At the DFT (r2SCAN) level, tetragonal NbNi₂ (I4/mmm) shows a bulk modulus of 218 GPa.